First-principles data

Task: estimate the LAK on r2SCAN geometries result for an In atom (bonded to 6 O; 3.28 Å from the defect) at an O vacancy holding one H (charge +1; as H on metal; the missing O was bonded to 1 In, 1 Ga and 1 Zn; nearest metals Ga at 1.8 Å, Zn at 2.0 Å, In at 2.2 Å, In at 3.3 Å and In at 3.7 Å) in amorphous In-Ga-Zn oxide (In:Ga:Zn = 10:1:1) (remark: such values missed their lab check, which had only other elements; a learned potential made the glass; the structure isn't a minimum in HSE06).
Answer: quadrupole coupling C_Q of ¹¹⁵In 192 MHz

Q: What does r2SCAN+rVV10 give for an O_3≡Si• defect near the SiO2/Si(001) interface (model 3) (3.6 Å into the amorphous SiO2 from interface 2, total charge 0, reaction: Si-H + HCl → Si-Cl + H2) (remark: one path at one site in one model; not checked against measurements)?
A: The forward barrier is 1.57 eV, the reverse barrier is 2.08 eV and the reaction energy (final less initial state) is -0.52 eV.